{"formula": "Na2Ni5Co2O14", "sg": "No. 5", "xc": "r2SCAN+rVV10", "density [g cm⁻³]": 4.84, "E_hull (compound itself excluded from the hull) [meV per atom]": 13, "atomisation energy per atom [eV atom⁻¹]": 4.55}